| Crystal | Space group | System | Theory | Remark | Result |
|---|---|---|---|---|---|
| P4Te3 | R-3m | - | r2SCAN+D3(BJ) | - | density ρ 5.398 g/cm³; average nearest-neighbor distance 2.632 Å; a-axis lattice constant 3.778 Å; cell length c 75.65 Å; average first-shell bond length around the P site 2.649 Å |
| Sr2CrTaO6 | P4/mbm | - | LAK | not the ground state | largest on-site spin moment 2.763 μ_B |
| V4CrCo3 | P4/mmm | - | PET-OMat-S (machine-learned potential) | without LO-TO splitting | highest phonon wavenumber at q = 0 (without LO–TO splitting) 315 1/cm |
| Gd3AlO | P-4m2 | at 6 GPa | DFT-PBEsol | - | near-Fermi-level density of states (DOS, window half-width ≈ 0.4 eV) 0.817 states/eV per atom; largest on-site spin moment 6.898 μ_B |
| Rh8Li3ZnGe4 | I4/mmm | - | MACE-MPA-0 (machine-learned potential) | - | lowest Γ-point phonon frequency excluding acoustic modes (imaginary reported as negative) 91.77 1/cm |
| Hf7In | Cmmm | at 3 GPa | DFT-r2SCAN | - | near-Fermi-level density of states (DOS, window half-width ≈ 0.2 eV) 1.013 states/eV per atom |
| Heusler Co2FeIn | Fm-3m | - | HSEsol | - | near-Fermi-level density of states (DOS, window half-width ≈ 0.2 eV) 0.644 states/eV per atom; spin polarisation in the vicinity of the Fermi level -63.89 %; G_VRH 66.10 GPa; Young's modulus (Voigt–Reuss–Hill average) 152.1 GPa; elastic tensor component C11 123.3 GPa; elastic tensor component C12 47.24 GPa |
| Ag2MoBr6 | R-3 | +1% uniaxial strain along [11-20], other dimensions held | r2SCAN+rVV10 | - | near-Fermi-level density of states (DOS, window half-width ≈ 0.2 eV) 0.555 states/eV per atom; spin polarisation in the vicinity of the Fermi level 96.44 %; largest on-site spin moment 2.073 μ_B; E_strained − E_unstrained 0.291 meV/atom; uniaxial stress (+ tensile, − compressive) 0.440 GPa |
| Ir3Pt2Ni | C2/m | - | DFT-HSE06 | - | computed bandgap energy 0.00 eV |
| Ni2AuIn4 | R-3m | - | SevenNet-0 (machine-learned potential) | - | elastic tensor component C44 24.76 GPa; Poisson's ratio from the Hill-averaged bulk and shear moduli 0.385; polycrystalline longitudinal sound velocity 3.438 km/s; transverse acoustic velocity vT in polycrystalline form 1.489 km/s; Debye temperature (elastic) 184.4 K |
| Ru2CuAl3 | P4/mmm | - | optB88-vdW | - | near-Fermi-level density of states (DOS, window half-width ≈ 0.2 eV) 0.339 states/eV per atom |
| SrCu2O2 | I41/amd | +1.5% biaxial strain in the (100) plane | rigid-ion Morse (force field) | - | mean atomic volume 14.0 Å³/atom |
| LiLa2RuO6 | C2/m | -1.2% biaxial strain in the (001) plane | DFT-r2SCAN | - | net magnetization 0.30 Bohr magnetons per atom |
| La4PdPt3Si4 | C2 | +2% biaxial strain in the (001) plane | mBEEF | - | near-Fermi-level density of states (DOS, window half-width ≈ 0.4 eV) 0.598 states/eV per atom |
| pyrite-type PtO2 | - | +2.4% biaxial strain in the (111) plane, other dimensions held | DFT-r2SCAN | - | E_strained − E_unstrained 21.83 meV/atom; mean in-plane normal stress in the tension-positive convention 14.18 GPa |
| C6H7N3O3 | P21/c | - | HSE06+D3(BJ) | - | computed minimum direct energy gap 4.177 eV |
| PbSb2O6 | P-31m | -4.5% biaxial strain in the (0001) plane | PBE0@PBE | - | computed minimum direct energy gap 5.005 eV |
| InGa2 | I4/mmm | +1% biaxial strain in the (001) plane | r2SCAN+SOC | doubtful: the k-mesh, or the interpolation on it, may be too coarse | mean atomic volume 21.2 Å³/atom |
| Pb3SnS4 | C2/c | -1.5% uniaxial strain along [001], other dimensions held | DFT-HSE06 | - | computed minimum direct energy gap 0.361 eV; E_strained − E_unstrained 1.506 meV/atom; uniaxial stress (+ tensile, − compressive) -1.567 GPa |
| PdCoNi4 | Pmmm | - | DFT-r2SCAN | - | net magnetization 0.85 Bohr magnetons per atom |
| C2Cl4N3P | Cmcm | -3% uniaxial strain along [001], other dimensions held | r2SCAN+D3(BJ) | - | hole eff. mass (directional harmonic avg.) 1.842 mₑ; E_strained − E_unstrained 2.068 meV/atom; uniaxial stress (+ tensile, − compressive) -1.291 GPa |
| Pt5Au | P4/mmm | - | DFT-PBEsol | - | computed bandgap energy 0.00 eV |
| SrRhF6 | R-3m | - | DFT-PBEsol | - | a-axis lattice constant 7.216 Å; cell length c 6.927 Å; density ρ 4.856 g/cm³; average nearest-neighbor distance 2.005 Å |
| WNb | Cmmm | - | DFT-PBEsol | - | ΔEf -0.06 eV atom⁻¹ |